Calculated properties

At the r²SCAN level, the (130) surface of Ba3Pt2O7 (Cc) (ending in Ba6O over 4 O) shows a work function Φ of 3.00 eV.